isolated system of one neutral mercury atom and one neutral bismuth atom, lowest state found, head-on (180° c.m. scattering), c.m. energies / scalar-relativistic CCSD(T) (remark: not checked against measurements; lacks spin-orbit coupling, which matters here) / distance of closest approach r0 at E = 1 eV: 2.477 Å / distance of closest approach r0 at E = 3 eV: 2.179 Å / distance of closest approach r0 at E = 10 eV: 1.889 Å / distance of closest approach r0 at E = 30 eV: 1.626 Å / distance of closest approach r0 at E = 100 eV: 1.341 Å
isolated system of one neutral cadmium atom and one neutral osmium atom, lowest state found, head-on (180° c.m. scattering), c.m. energies / scalar-relativistic ωB97M-V (remark: not checked against measurements) / distance of closest approach r0 at E = 300 eV: 0.980 Å / distance of closest approach r0 at E = 1000 eV: 0.741 Å / distance of closest approach r0 at E = 3000 eV: 0.545 Å
an isolated pair of neutral Sc and In atoms, lowest electronic state found, head-on collision, by centre-of-mass energy / scalar-relativistic MP2 (remark: not checked against measurements) / distance of closest approach r0 at E = 3000 eV: 0.4133 Å
an isolated pair of neutral Ga and Sn atoms, lowest electronic state found, head-on collision, by centre-of-mass energy / scalar-relativistic PBE0 (remark: not checked against measurements) / distance of closest approach r0 at E = 1000 eV: 0.638 Å / distance of closest approach r0 at E = 3000 eV: 0.4589 Å
isolated system of one neutral zirconium atom and one neutral platinum atom, lowest state found, head-on (180° c.m. scattering), c.m. energies / scalar-relativistic CCSD(T) (remark: not checked against measurements; lacks spin-orbit coupling, which matters here) / distance of closest approach r0 at E = 1 eV: 1.748 Å / distance of closest approach r0 at E = 3 eV: 1.698 Å / distance of closest approach r0 at E = 10 eV: 1.582 Å / distance of closest approach r0 at E = 30 eV: 1.411 Å / distance of closest approach r0 at E = 100 eV: 1.176 Å
isolated system of one neutral beryllium atom and one neutral iridium atom, lowest state found, head-on (180° c.m. scattering), c.m. energies / scalar-relativistic MP2 (remark: not checked against measurements) / distance of closest approach r0 at E = 300 eV: 0.582 Å / distance of closest approach r0 at E = 1000 eV: 0.3908 Å / distance of closest approach r0 at E = 3000 eV: 0.2505 Å
isolated system of one neutral helium atom and one neutral zinc atom, lowest state found, head-on (180° c.m. scattering), c.m. energies / scalar-relativistic Hartree-Fock (remark: not checked against measurements) / distance of closest approach r0 at E = 1 eV: 1.900 Å / distance of closest approach r0 at E = 3 eV: 1.438 Å / distance of closest approach r0 at E = 10 eV: 1.068 Å / distance of closest approach r0 at E = 30 eV: 0.810 Å / distance of closest approach r0 at E = 100 eV: 0.555 Å / distance of closest approach r0 at E = 300 eV: 0.3688 Å
an isolated pair of neutral Ge and Ir atoms, lowest electronic state found, head-on collision, by centre-of-mass energy / scalar-relativistic PBE0 (remark: not checked against measurements; lacks spin-orbit coupling, which matters here) / distance of closest approach r0 at E = 1 eV: 1.722 Å / distance of closest approach r0 at E = 3 eV: 1.670 Å / distance of closest approach r0 at E = 10 eV: 1.547 Å / distance of closest approach r0 at E = 30 eV: 1.370 Å / distance of closest approach r0 at E = 100 eV: 1.132 Å / distance of closest approach r0 at E = 300 eV: 0.901 Å